chalcopyrite zinc silicon arsenide by r²SCAN => ρ 4.71 g cm⁻³, energy relative to competing phases -106 meV atom⁻¹, E_coh per atom 3.25 eV per atom; vs expt.: density = 4.7 g/cm³ (chalcopyrite)
Ca3AsN in Pnma by r²SCAN => ρ 3.26 g cm⁻³, energy relative to competing phases -132 meV atom⁻¹, E_coh per atom 4.08 eV per atom
Mn4Al11 in P-1 by r²SCAN => ρ 4.02 g cm⁻³, energy relative to competing phases 9 meV atom⁻¹, E_coh per atom 3.72 eV per atom, total density of states (TDOS) at E_F 0.30 per eV per atom
luzonite Ga3AlAs4 in P-43m by r²SCAN => ρ 4.88 g cm⁻³, energy relative to competing phases 3 meV atom⁻¹, E_coh per atom 3.44 eV per atom
tetragonal CuGa3As2Se2 in No. 115 by r²SCAN => ρ 5.40 g cm⁻³, energy relative to competing phases 9 meV atom⁻¹, E_coh per atom 3.40 eV per atom
CaZn2Al4 in Cmmm by r²SCAN => ρ 3.62 g cm⁻³, energy relative to competing phases 44 meV atom⁻¹, E_coh per atom 2.97 eV per atom, total density of states (TDOS) at E_F 0.29 per eV per atom
HfZr2N in Cmc21 by r²SCAN => ρ 8.69 g cm⁻³, energy relative to competing phases 16 meV atom⁻¹, E_coh per atom 6.66 eV per atom, total density of states (TDOS) at E_F 0.61 per eV per atom
VGe in P213 by r²SCAN => ρ 7.23 g cm⁻³, energy relative to competing phases 75 meV atom⁻¹, E_coh per atom 4.54 eV per atom, total density of states (TDOS) at E_F 0.46 per eV per atom
tetragonal Y4Ga2O in No. 139 by r²SCAN => ρ 5.25 g cm⁻³, energy relative to competing phases 69 meV atom⁻¹, E_coh per atom 4.89 eV per atom, total density of states (TDOS) at E_F 0.25 per eV per atom
Ni8SiP2 in Immm by r²SCAN => ρ 7.90 g cm⁻³, energy relative to competing phases 57 meV atom⁻¹, E_coh per atom 4.84 eV per atom, total density of states (TDOS) at E_F 0.55 per eV per atom
triclinic Hf3SnO8 in No. 2 by r²SCAN => ρ 9.31 g cm⁻³, energy relative to competing phases 41 meV atom⁻¹, E_coh per atom 7.03 eV per atom
scandium aluminate perovskite in No. 62 by r²SCAN => ρ 4.29 g cm⁻³, energy relative to competing phases 15 meV atom⁻¹, E_coh per atom 6.80 eV per atom; vs expt.: density = 4.28 g/cm³ (perovskite)